Formula, Symmetry, System, Theory, Remark, Result
calcium yttrium antimonide (Ca3Y2Sb4), "Pc, monoclinic", compare: mixture, BEEF-vdW, -, E_f (BEEF-vdW) -1.079 eV/atom; σ(ΔE_f) over the BEEF-vdW ensemble 0.178 eV/atom; ensemble error estimate for the energy with respect to the mixture of competing phases 18 meV per atom; fraction of the ensemble in which it is lower in energy than the mixture of competing phases 27 %
Cs4SiBr3, "I-43m, cubic", compare: mixture, BEEF-vdW, -, E_f (BEEF-vdW) -1.406 eV/atom; σ(ΔE_f) over the BEEF-vdW ensemble 0.120 eV/atom; ensemble error estimate for the energy with respect to the mixture of competing phases 23 meV per atom; fraction of the ensemble in which it is lower in energy than the mixture of competing phases 29 %
palladium tantalum oxide (PdTa2O7), "C2/c, monoclinic", compare: mixture, BEEF-vdW, -, E_f (BEEF-vdW) -2.038 eV/atom; σ(ΔE_f) over the BEEF-vdW ensemble 0.262 eV/atom; ensemble error estimate for the energy with respect to the mixture of competing phases 4 meV per atom; fraction of the ensemble in which it is lower in energy than the mixture of competing phases 0.00 %
titanium tantalum nitride (Ti2TaN2), "C2/m, monoclinic", compare: mixture, BEEF-vdW, -, E_f (BEEF-vdW) -1.320 eV/atom; σ(ΔE_f) over the BEEF-vdW ensemble 0.179 eV/atom; ensemble error estimate for the energy with respect to the mixture of competing phases 3 meV per atom; fraction of the ensemble in which it is lower in energy than the mixture of competing phases 0.00 %
yttrium molybdenum aluminum carbide (YMoAlC), "C2/c, monoclinic", compare: mixture, BEEF-vdW, -, E_f (BEEF-vdW) -0.402 eV/atom; σ(ΔE_f) over the BEEF-vdW ensemble 0.107 eV/atom; ensemble error estimate for the energy with respect to the mixture of competing phases 15 meV per atom; fraction of the ensemble in which it is lower in energy than the mixture of competing phases 27 %
ScCr3As3, R3m, compare: mixture, BEEF-vdW, -, E_f (BEEF-vdW) -0.323 eV/atom; σ(ΔE_f) over the BEEF-vdW ensemble 0.208 eV/atom; ensemble error estimate for the energy with respect to the mixture of competing phases 68 meV per atom; fraction of the ensemble in which it is lower in energy than the mixture of competing phases 0.00 %
YPtAuCd intermetallic, "F-43m, cubic", compare: mixture, BEEF-vdW, -, E_f (BEEF-vdW) -0.762 eV/atom; σ(ΔE_f) over the BEEF-vdW ensemble 0.108 eV/atom; ensemble error estimate for the energy with respect to the mixture of competing phases 31 meV per atom; fraction of the ensemble in which it is lower in energy than the mixture of competing phases 52 %
GeSi2Te5, "P21/c, monoclinic", compare: mixture, BEEF-vdW, relaxed again to an a axis 6% longer than its try's, E_f (BEEF-vdW) -0.045 eV/atom; σ(ΔE_f) over the BEEF-vdW ensemble 0.066 eV/atom; ensemble error estimate for the energy with respect to the mixture of competing phases 13 meV per atom; fraction of the ensemble in which it is lower in energy than the mixture of competing phases 14 %
Ba3O2(O2), "C2/m, monoclinic", compare: mixture, BEEF-vdW, -, E_f (BEEF-vdW) -2.337 eV/atom; σ(ΔE_f) over the BEEF-vdW ensemble 0.288 eV/atom; ensemble error estimate for the energy with respect to the mixture of competing phases 3 meV per atom; fraction of the ensemble in which it is lower in energy than the mixture of competing phases 17 %
B2 VTc, -, compare: elements, BEEF-vdW, -, E_f (BEEF-vdW) -0.371 eV/atom; σ(ΔE_f) over the BEEF-vdW ensemble 0.017 eV/atom
nickel gallium telluride (NiGaTe2), "P3m1, trigonal", compare: mixture, BEEF-vdW, -, E_f (BEEF-vdW) -0.239 eV/atom; σ(ΔE_f) over the BEEF-vdW ensemble 0.085 eV/atom; ensemble error estimate for the energy with respect to the mixture of competing phases 26 meV per atom; fraction of the ensemble in which it is lower in energy than the mixture of competing phases 2 %
ScHf2N, P21/m, compare: mixture, BEEF-vdW, -, E_f (BEEF-vdW) -0.899 eV/atom; σ(ΔE_f) over the BEEF-vdW ensemble 0.113 eV/atom; ensemble error estimate for the energy with respect to the mixture of competing phases 40 meV per atom; fraction of the ensemble in which it is lower in energy than the mixture of competing phases 9 %
VRe intermetallic, "Pm-3m, cubic", compare: elements, BEEF-vdW, -, E_f (BEEF-vdW) -0.351 eV/atom; σ(ΔE_f) over the BEEF-vdW ensemble 0.018 eV/atom
Li3(B2H7)(BH4)2, "Cmmm, orthorhombic", compare: mixture, BEEF-vdW, -, E_f (BEEF-vdW) -0.252 eV/atom; σ(ΔE_f) over the BEEF-vdW ensemble 0.102 eV/atom; ensemble error estimate for the energy with respect to the mixture of competing phases 15 meV per atom; fraction of the ensemble in which it is lower in energy than the mixture of competing phases 1 %
palladium boride (PdB3), "P-1, triclinic", compare: mixture, BEEF-vdW, -, E_f (BEEF-vdW) -0.037 eV/atom; σ(ΔE_f) over the BEEF-vdW ensemble 0.027 eV/atom; ensemble error estimate for the energy with respect to the mixture of competing phases 9 meV per atom; fraction of the ensemble in which it is lower in energy than the mixture of competing phases 0.00 %
MnFe2Pd intermetallic, "P4/mmm, tetragonal", compare: mixture, BEEF-vdW, -, E_f (BEEF-vdW) -0.018 eV/atom; σ(ΔE_f) over the BEEF-vdW ensemble 0.103 eV/atom; ensemble error estimate for the energy with respect to the mixture of competing phases 23 meV per atom; fraction of the ensemble in which it is lower in energy than the mixture of competing phases 0.00 %